Crystal & Space group & Method & Formation energy [eV per atom] \\
\hline
KAt & P63/mmc & hybrid DFT (HSE06) & -1.69 \\